r2SCAN gives ordered Mg0.75Zn0.25O in Pmm2 (at 4 GPa) a theoretical band gap of 2.52 eV.
HISS gives anti-NiAs-type NbN (+1.5% uniaxial strain along [1-100]) (remark: without LO-TO splitting) a highest-frequency Γ mode without LO–TO splitting of 716 1/cm.